wurtzite AlN (space group P6_3mc, no. 186), Va_N–Li_Al center, spin-1/2 center with charge -2, near-Cs symmetry by hybrid DFT (HSE06) => net spin on all the Al atoms 0.70 electrons, net spin on all the Li atoms 0.02 electrons, net spin on all the N atoms 0.28 electrons
theta-Al2O3 (space group C2/m), Ga on Al's site next to a vacancy of O, charge -1, spin 1/2, on the Al site with 4 O at a mean 1.77 Å and the O site with 3 Al at a mean 1.79 Å, about C1 symmetry by hybrid DFT (HSE06) => net spin on all the Al atoms 0.51 electrons, net spin on all the Ga atoms 0.17 electrons, net spin on all the O atoms 0.33 electrons